Calculated properties

A freestanding sheet of CdSbO₂F [P2₁/m] (thickness 1 layer) was studied in HSE06+D3, where its calculated bandgap equals 3.5 eV. The (110) surface of Rb2LiAlH6 [Fm-3m] (5.6 Å film) was studied in HSE06, where its calculated bandgap equals 3.1 eV. A (112̄0) slab of HfAgZn (about 9 Å thick, with indium in place of the outermost silver) was studied in HISS, where its calculated bandgap equals 0.0 eV. Ca₂Pd₆Ge₃ (101̄0) [P6̄2m] (12.6 Å slab) was studied in PBEsol, where its calculated bandgap equals 0.0 eV. Within PBEsol, a (100) film of Ta3W2Mo (about 8 Å thick (on the ordered crystal's own axes), with Nb for the outermost W) is found to have a calculated bandgap of 0.0 eV. Within HSE06, the (010) surface of ZrPdIn2 [Cmcm] (10.4 Å film) is found to have a calculated bandgap of 0.0 eV. Within HSE06, hafnium lead carbide MAX phase (112̄0) (6.7 Å slab) is found to have a calculated bandgap of 0.0 eV. SrSO₂ [Aea2] was studied in r²SCAN, where its calculated bandgap equals 2.5 eV. Within HSE06, In₂AlSb₃ (100) [Pmmn] (5.0 Å slab) is found to have a calculated bandgap of 0.0 eV. Cs₂K₂OsO₄ (010) [C2/m] (6.4 Å slab) was studied in HISS, where its calculated bandgap equals 1.9 eV. CaY₂As₂ (100) [P4/mbm] (3.9 Å slab) was studied in sX-LDA, where its calculated bandgap equals 0.0 eV. Within r²SCAN, a freestanding sheet of HfPt₄S₂Se₈ [Cm] (thickness of 2 layers) is found to have a calculated bandgap of 0.6 eV. Within WC, Co3Si2Ge [P-3m1] is found to have a calculated bandgap of 0.0 eV. Within HSE12, MgRuNiAl [F4̄3m] is found to have a calculated bandgap of 0.0 eV. Within PBEsol+DMFT, Ta₄MoC₄ (100) [I4/m] (3.5 Å slab) is found to have a calculated bandgap of 0.0 eV. Within PBEsol, a (110) slab of AuBi (about 10 Å thick, with copper in place of the outermost gold) is found to have a calculated bandgap of 0.0 eV. SnGeBi₂Se₅ [Cm] was studied in SCAN+rVV10, where its calculated bandgap equals 0.2 eV. SnSiGe₂ (010) [Imm2] (film thickness: 13.6 Å, termination: H) was studied in r²SCAN (remark: doubtful: the gap is so narrow that the bands may be crossed or inverted), where its calculated bandgap equals 0.1 eV. Within MS-B86bl, CsK3H4S2Se2 [P1] is found to have a calculated bandgap of 3.5 eV. Within r2SCAN+rVV10, a sheet of Sn2HfSiO6 [R3] (3 layers) is found to have a calculated bandgap of 2.4 eV. Within HSE06, LiBC [P-6m2] is found to have a calculated bandgap of 0.0 eV. Within r2SCANh, B₃AlNAs₃ [Amm2] is found to have a calculated bandgap of 0.7 eV. calcium dioxide (010) [C2/c] (3.5 Å slab) was studied in WC, where its calculated bandgap equals 2.8 eV. Within AM05, Mg2CdZn5O8 [Pm] is found to have a calculated bandgap of 0.9 eV.